compound; space group; method; result
tetragonal Ba2InO6Ta; P4/mmm; DFT-PBEsol; "theoretical density 7.773 g/cm³; mean nearest-neighbor separation 2.174 Å; unit-cell edge length a 4.112 Å; unit-cell parameter c 8.419 Å; mean distance d_avg of the 2 nearest atoms from the Ta site 1.935 Å"
orthorhombic CoRu3Si8; Pmmm; DFT-PBEsol; "theoretical density 5.795 g/cm³; mean nearest-neighbor separation 2.374 Å; unit-cell edge length a 3.880 Å; unit-cell parameter b 6.175 Å; unit-cell parameter c 7.019 Å; mean distance d_avg of the 8 nearest atoms from the Ru site 2.453 Å"